Q: What does PBEsol give for Vac_La[0] (3-fold site) in orthorhombic La₅Ir₂Sb [Fmmm] (32-atom supercell, elemental reference states)?
A: The defect formation energy is 1.93 eV.

Task: estimate the HSE06 result for Zr_Sn[0] in cubic Zr₆RhSn [Pm3̄] (32-atom supercell, elemental reference states) (remark: doubtful: it includes the strain energy of another functional's geometry).
Answer: defect formation energy 2.29 eV

Q: What does r²SCAN+D3(BJ) give for Teᵢ[0] in trigonal Ti₂Pt₂Se₅Te₃ [P3m1] (36-atom supercell, elemental reference states) (remark: doubtful: it includes the strain energy of another functional's geometry)?
A: The defect formation energy is 1.22 eV.

Q: What does GAM give for a neutral Se vacancy (site 3 of 3) in Cd5HgS3Se3 [Cm] (36-atom cell, from the pure elements) (remark: doubtful: it includes the strain energy of another functional's geometry)?
A: The defect formation energy is 1.84 eV.